Simulation summary

* TiSiC$_2$ [P6$_3$mc, hexagonal], on the lattice of HfSiC2: PBEsol nearest-neighbor distance averaged over all atoms 1.983 Å, mean bond length between the Ti site and its 4 nearest neighbours 2.078 Å
* GaAlO3 [Cm], -2.4% biaxial strain in the (100) plane, other dimensions held: PBEsol nearest-neighbor distance averaged over all atoms 1.803 Å, minimum distance from O to its nearest neighbors 1.757 Å, largest O–ligand distance in the first coordination shell 2.035 Å